{"compound": "layered hexagonal ZnO alloyed with Be (25% of the cation sublattice), flat layers imposed", "system": "clamped to the wurtzite phase's (0001) plane at +3% biaxial strain, one quasi-random Zn36Be12O48 cell", "method": "HSE06 on r2SCAN+rVV10 geometries", "remark": "not checked against measurements", "energy relative to the wurtzite film [meV per formula unit]": 166.7}
{"compound": "a-In–Ga–Zn–O with cation ratio In:Ga:Zn = 3:2:1", "system": "nearest metal to an H on metal at interstitial H (charge -1)", "method": "LAK on r2SCAN geometries", "remark": "such values missed their lab check; a learned potential made the glass; some sites include a lasting rearrangement of the glass; most sites probably have a lower form", "greatest absolute value of e²qQ/h (C_Q) for ⁷¹Ga among 9 such sites occupied by gallium [MHz]": 29.7, "1σ width of the distribution of ⁷¹Ga quadrupolar coupling magnitudes C_Q over 9 sites where that atom is gallium [MHz]": 5.8, "mean absolute ⁷¹Ga quadrupolar coupling constant C_Q for the 3 GaO_3H_1 sites [MHz]": 20.4, "mean absolute ⁷¹Ga quadrupolar coupling constant C_Q for the 4 GaO_4H_1 sites [MHz]": 19.8}
{"compound": "amorphous InGaZnO4", "system": "In atom (bonded to 4 O and 1 H; to 6 O without the defect; 1.91 Å from the defect) at an O vacancy with one H 4.0 Å away (charge -1; as H on metal; the missing O was bonded to 1 In, 1 Ga and 1 Zn; the metals nearest to the vacant site are Ga at 1.4 Å, In at 1.7 Å, Zn at 2.2 Å, Zn at 3.3 Å and In at 3.5 Å)", "method": "HSE06 on r2SCAN geometries", "remark": "such values missed their lab check, which had only other elements; a learned potential made the glass; metals trap two of the electrons, and in HSE06 such forms are almost never as stable as charge +1", "¹¹⁵In quadrupolar coupling constant C_Q [MHz]": 126}
{"compound": "near-interfacial Cl_i defect in an a-HfO2/a-InGaZn4O7 stack", "system": "3.2 Å into the amorphous InGaZn4O7 from interface 2, bonded to 3 Hf + 1 In + 1 Zn at charge +3, bonded to 2 Zn at charge -1, Fermi level at the VBM of amorphous InGaZn4O7, against Cl2 molecules", "method": "HISS", "remark": "one site in one model; not checked against measurements", "formation energy (q = 0) [eV]": 1.84, "formation energy (q = -1) [eV]": 3.83}
{"compound": "interstitial Ge in amorphous Ru70Ta30", "system": "relaxed from the largest voids, mean over sites", "method": "PBEsol on r2SCAN geometries", "remark": "not checked against measurements; a learned potential made the glass; other atoms move most in some hops", "solution energy at the easiest hop's saddle against bulk Ge [eV]": 0.68}
{"compound": "bare Mo(110)", "system": "band of the symmetric Mo-O stretch of O bonded to C and two Mo (mixed with the skeletal bend at O bonded to C and two Mo; one mode per cell) at the reacting site after the step OMe* → H2C=O* + H* (earlier: OMe is adsorbed alone), 1.1 nm² cell", "method": "rev-vdW-DF2", "remark": "the product may have lower forms", "mean bond length ⟨r⟩ of the stretching bonds [angstrom]": 2.103}
{"compound": "Ga3AlP4", "space_group": "P-43m, cubic", "system": "point defect Si_P, an ordered alloy", "method": "r2SCAN with HSE06 band edges", "remark": "this method missed its lab check", "highest thermodynamically stable charge state [e]": 0.00, "minimum stable charge q_min [e]": -1}
{"compound": "Ge(111):H with one H per top Ge", "system": "etch step (*Ge)2GeBr2 + Br2(g) → (*Ge)GeBr3 + *GeBr (Br2 breaking the Ge-Ge back bond; once the site has reacted with 1 HBr), 1.25 nm² cell", "method": "r2SCAN+rVV10", "remark": "not checked against measurements", "energy change of reaction from isolated reactants to product, best site found [eV]": -1.05}
{"compound": "the aqueous cleavage of the Si-N bond of Si(NH2)(OH)2-NHSiH3 (a cluster model of silicon nitride) by H2PO4⁻", "system": "3 further explicit waters, etchant at 1 mol/L, associative path", "method": "r2SCAN-D4/SMD//B3LYP-D4", "remark": "this method missed its lab check", "Gibbs free energy of association of the separated reactants into the reactant complex at 25 °C [kJ/mol]": -9.9, "ΔG_TS1 relative to the sum of the isolated reactants (Si–O bond making, T = 25 °C) [kJ/mol]": 17.7, "Gibbs free energy at 25 °C of adduct intermediate Int1 referenced to the infinitely separated reactants [kJ/mol]": -34.9, "ΔG‡(TS2, H transfer) measured from the separated reactants at 25 °C [kJ/mol]": -9.6, "free energy of intermediate 2 (an adduct) with respect to the isolated reactants at 25 °C [kJ/mol]": -14.0, "Gibbs free energy change from the isolated reactants to transition state 3 (silicon–nitrogen bond scission) at 25 °C [kJ/mol]": -2.2}
{"compound": "diamond(111):H with one H bonded to every top-layer C", "system": "C atom (in C2H5Zn; bonded to 2 H, C and Zn) of the adsorbed product of the step C-H* + ZnEt2 → C-ZnEt* + C2H6, coverage 1.14 per nm²", "method": "r2SCAN+rVV10", "remark": "the product may have lower forms", "length of the shortest carbon–hydrogen bond [angstrom]": 1.09, "largest bonded C–H distance [angstrom]": 1.10, "internuclear distance of the carbon-carbon bond [angstrom]": 1.53, "C-Zn bond distance [angstrom]": 1.94, "height along the surface normal, measured from the adsorbate-free slab's topmost heavy atom [angstrom]": 3.9}
{"compound": "vapor-phase conversion of HfCl4 to Hf(CH3C(O)O)Cl3 by protonolysis with CH3C(O)OH (byproduct HCl)", "method": "ωB97X-D3(BJ)", "distance between the newly bonded Hf and O atoms in the first product [angstrom]": 2.14, "Mayer bond order (MBO) of the newly formed Hf–O bond in the first product": 1.16, "Hf Hirshfeld charge (first product) [e]": 0.69, "H-Cl bond length in the second product (bond formed by the reaction) [angstrom]": 1.28, "Mayer's bond order for the new hydrogen-chlorine bond in the second-listed product": 0.99}
{"compound": "HfO2", "space_group": "Pca21, orthorhombic", "system": "Si_Hf–C_O center, charge +2, at a 4-fold site of O, C1 symmetry, local vibrational mode: the 2nd highest of 3", "method": "r²SCAN", "remark": "its lab check passed, but had no case like this; the structure may be metastable in r2SCAN", "harmonic frequency [1/cm]": 904, "harmonic frequency calculated in the 96-atom host supercell with one k-point [1/cm]": 906, "harmonic LVM frequency (defect carbon as ¹³C instead of ¹²C) [1/cm]": 900, "harmonic LVM frequency ω with ³⁰Si instead of ²⁸Si as the defect Si atom [1/cm]": 894, "ω_harm (¹⁶O→¹⁸O, one O at 1.64 Å from defect Si) [1/cm]": 886}
{"compound": "bare Nb(110) following nitrogen adsorption, 6.5 × 10¹⁴ cm⁻² N added", "system": "0.92 nm² cell", "method": "r2SCAN+rVV10", "remark": "a rebuilt layer, which a real surface needn't reach; from a provisional projection", "mean ICOHP in the starting surface of the niobium–niobium back bonds that remain intact, surface Nb subsequently bonded to 2 added N [eV]": -2.13, "ICOHP_avg,after of retained Nb–Nb back bonds for surface Nb coordinated by 2 added N [eV]": -1.62}
{"compound": "HfS2", "space_group": "P-3m1, trigonal", "system": "1T polytype, in tension along [2-1-10], other stresses relaxed", "method": "r2SCAN+rVV10", "gap between the layers (at 12.5% tensile strain) [Å]": 2.974}
{"compound": "NH2/NH-terminated β-Si3N4(0001) (6.0 NH2/nm², 6.0 NH/nm²)", "system": "etch step (*N)2(*NH)Ti(NH2) + HCl(g) → (*N)2(*NH)TiCl + NH3(g) (HCl replacing NH2; Ti in place of the reacting Si atom), 1.50 nm² cell", "method": "r2SCAN+rVV10", "remark": "this method missed its lab check on barriers; a higher saddle may lie on the way; the saddle covers only a later part of the step", "activation barrier with respect to the path's initial configuration [eV]": 0.11, "saddle-point energy relative to the separated-reactant asymptote [eV]": -1.39, "effective barrier (largest energy rise from an earlier to a later state along the pathway, including desorption) [eV]": 0.17}
{"compound": "bare Rh(111) slab", "system": "F atom (bonded to C; F-C 1.38 Å; one of 2 alike) of intact adsorbed hexafluorobutadiene, coverage 1.01 per nm²", "method": "PBEsol ΔSCF on r2SCAN+rVV10 geometries", "remark": "not checked against measurements", "ΔE_B(F 1s) + Φ(adsorbate-free surface), relative to gaseous C4F6 F bonded to C at 1.35 Å [eV]": -3.68}
{"compound": "a-In–Ga–Zn–O with cation ratio In:Ga:Zn = 1:4:1", "system": "O atom (of a hydroxyl; neighbours Zn at 1.91 Å (which has 4 O), In at 2.18 Å (6 O); H at 0.973 Å; 0.97 Å from the defect) at interstitial H (charge +1; as a hydroxyl; nearest metals Zn at 2.4 Å, Ga at 2.6 Å, In at 2.7 Å, Ga at 2.9 Å and Ga at 3.3 Å)", "method": "r2SCAN with half a core hole", "remark": "such values missed their lab check; a learned potential made the glass", "shift in the O K-edge absorption threshold with respect to the same atom without the defect [eV]": 1.45, "O K-edge NEXAFS centroid shift referenced to the same atom without the defect [eV]": 1.03}
{"compound": "aqueous cleavage of the Si-N bond of SiCl(OH)2-NHSiH3 (a cluster model of nitride with leftover Cl) by HF with HCl", "system": "3 further explicit waters, etchant at 1 mol/L, its parts already together, associative path", "method": "PBE0-D3(BJ)/SMD//B3LYP-D4", "remark": "this method missed its lab check", "Gibbs free energy of association of the separated reactants into the reactant complex at 25 °C [kJ/mol]": 13.4, "ΔG_TS1 relative to the sum of the isolated reactants (Si–F bond making, T = 25 °C) [kJ/mol]": 43.8, "Gibbs energy of the addition intermediate at 25 °C measured from the isolated reactants [kJ/mol]": -20.9, "ΔG_TS2 relative to the free reactants (Si-N breaking, T = 25 °C) [kJ/mol]": 3.7, "Gibbs free energy change from the separated reactants to the product complex at 25 °C [kJ/mol]": -65.2}
{"compound": "Ir", "space_group": "Fm-3m", "system": "solute Mn on the (111) surface, unreconstructed, with the B step (close-packed, with a triangular microfacet), on the vicinal (332) surface with terraces 12.5 Å wide, one Mn per 8.1 Å of step, with Mn attached to the step as an adatom", "method": "PBEsol", "remark": "converged only to about 0.04 eV", "WF shift vs. the pristine surface [eV]": -0.25}
{"compound": "perovskite (CaTiO3)_8 containing 4 Ca-site Bi and 4 Ti-site Sc", "system": "one quasi-random cell, stress-free, space group Cc", "method": "r2SCAN+rVV10", "remark": "not checked against measurements", "O-projected weight of the valence band edge": 0.72, "Bi-projected weight of the valence band edge": 0.26, "relative contribution of Ti orbitals to the CB edge": 0.86, "relative contribution of O orbitals to the CB edge": 0.09}
{"compound": "gaseous IrBr3", "system": "name: iridium tribromide", "method": "G0W0@ωB97X-D3(BJ)//ωB97X-D3(BJ)", "remark": "not checked against measurements", "binding energy of occupied level 7 counted down from the HOMO, degenerate levels counted once [eV]": 10.9, "binding energy of occupied level 8 counted down from the HOMO, degenerate levels counted once [eV]": 11.3, "binding energy of occupied level 9 counted down from the HOMO, degenerate levels counted once [eV]": 11.8, "binding energy of occupied level 10 counted down from the HOMO, degenerate levels counted once [eV]": 11.9, "binding energy of occupied level 11 counted down from the HOMO, degenerate levels counted once [eV]": 11.9, "binding energy of occupied level 12 counted down from the HOMO, degenerate levels counted once [eV]": 12.1}
{"compound": "amorphous In-Ga-Zn oxide (In:Ga:Zn = 3:1:1)", "system": "O atom (bonded to 3 In; 3.86 Å from the defect) at an O vacancy (charge +2; the missing O was bonded to 2 In and 2 Zn; nearest metals Zn at 2.1 Å, In at 2.2 Å, In at 2.4 Å, Zn at 3.1 Å and In at 3.8 Å)", "method": "r²SCAN", "remark": "not checked against measurements; a learned potential made the glass; without the cell's charged background, about 0.2 eV higher per unit of positive charge; with the core hole its sign may differ", "O 1s binding energy shift in the initial-state approximation, relative to the O mean in the pristine film [eV]": -0.21, "defect-induced initial-state shift in the O 1s binding energy of the same atom [eV]": -0.19}
{"compound": "magnesium-doped ZrO2, monoclinic P21/c polymorph, 6.25% cation-site substitution, 3.12% of O sites vacant as compensation", "system": "clamped to the polar phase's (111) plane at +2% biaxial strain, in its own lowest orientation, one quasi-random Zr30Mg2O62 cell", "method": "r2SCAN+rVV10", "mean interatomic distance from Zr to its bonded neighbors [angstrom]": 2.134}
{"compound": "amorphous In-Ga oxide (In:Ga = 2:1)", "system": "In atom (bonded to 6 O; 3.44 Å from the defect) at an O vacancy holding one H (charge -1; as H on metal; the missing O was bonded to 1 In and 2 Ga; nearest metals In at 1.5 Å, Ga at 2.1 Å, Ga at 2.1 Å, In at 3.2 Å and Ga at 3.4 Å)", "method": "r²SCAN", "remark": "not checked against measurements; a learned potential made the glass; the structure isn't a minimum in HSE06; it may ionize in a larger cell; metals trap two of the electrons, and in HSE06 such forms are almost never as stable as charge +1; without the cell's charged background, about 0.2 eV higher per unit of positive charge; with the core hole its sign may differ", "In 1s binding energy shift in the initial-state approximation, relative to the In mean in the pristine film [eV]": -0.27, "defect-induced initial-state shift in the In 1s binding energy of the same atom [eV]": -0.17}
{"compound": "polar Pca2₁ phase of HfO2 with 6.25 cat.% Al and H on 3.12% of anion sites", "system": "stress-free, one quasi-random Hf30Al2O62H2 cell, uniform polarization reversal with the polar and spacer layers swapping roles", "method": "HSE06 on r2SCAN+rVV10 geometries", "remark": "another path to the same state is lower", "computed band-gap energy (at the transition state) [eV]": 6.11}
{"compound": "gaseous Si(OMe)3(Me-amd)", "system": "name: (N,N'-dimethylacetamidinato)trimethoxysilane", "method": "B2GP-PLYP-D3(BJ)//ωB97X-D3(BJ)", "remark": "not checked against measurements", "vertical IP [eV]": 8.13, "AIE [eV]": 7.51}
{"compound": "unpassivated (010) face of β-Ga2O3", "system": "ordered monolayer of the thiol C10H5F17S (R-SH → RS* + H*, R = 1H,1H,2H,2H-perfluorodecyl, H* on a surface anion), 1.46 molecules per nm², 1 per cell", "method": "rev-vdW-DF2", "remark": "this kind of calculation missed its lab check", "z_max(molecules) − z_max(uncoated surface), excluding H atoms [angstrom]": 7.4}
{"compound": "Zn4SeS3", "space_group": "P-43m, cubic", "system": "point defect Br_Se, an ordered alloy, in the growth that favours it most, with chemical potentials relative to the elements of -1.57 eV for Br and -1.7 eV for Se", "method": "r2SCAN with HSE06 band edges + a hydrogenic model with r2SCAN's band mass", "remark": "not checked against measurements", "defect formation energy at the valence band maximum (q = 0) [eV]": 1.68}
{"compound": "luzonite Ga3AlAs4", "space_group": "P-43m", "system": "Nb on Ga's site, an ordered alloy", "method": "r²SCAN", "r_min(Nb–As), charge state q = +2 [angstrom]": 2.50, "displacement of Nb from the lattice site in charge state +2 [angstrom]": 0.03, "r_min(Nb–As), charge state q = +1 [angstrom]": 2.53, "displacement of Nb from the lattice site in charge state +1 [angstrom]": 0.02, "r_min(Nb–As), charge state q = 0 [angstrom]": 2.56, "displacement of Nb from the lattice site in charge state 0 [angstrom]": 0.01}
{"compound": "*CHNH → *CNH + *H on the Si/Ti-terminated Ti5Si3(0001) facet", "method": "r2SCAN+rVV10//rev-vdW-DF2", "remark": "not checked against measurements; run without spin, with rev-vdW-DF2's change with spin added; the program warned about an electronic state; an adsorbed atom has sunk below the surface", "reaction energy for separately adsorbed reactants and products [eV]": -0.93}
{"compound": "amorphous Al2O3 with an unpassivated surface", "system": "reaction Al(OCH3)* + CH3OH(g) → Al(OCH3)2* + H* (on O) at a top Al atom (originally bonded to 3 O), 1.11 nm² cell", "method": "ωB97M-V//r2SCAN+rVV10", "remark": "not checked against measurements; one patch of a glass that a learned potential made", "reaction energy of ligand uptake [eV]": -2.03}
{"compound": "Si", "system": "Te_Si–Se_Si center, charge +1, spin 1/2, about C3v symmetry, nucleus: Se with 3 Si at 2.41 to 2.42 Å, part of the defect, 2.41 Å from the atom with the most spin", "method": "PBEsol on HSE06 geometries", "remark": "probably depends on the cell's size; sensitive to the k-mesh", "Voronoi atomic spin population ρ [electrons]": 0.031}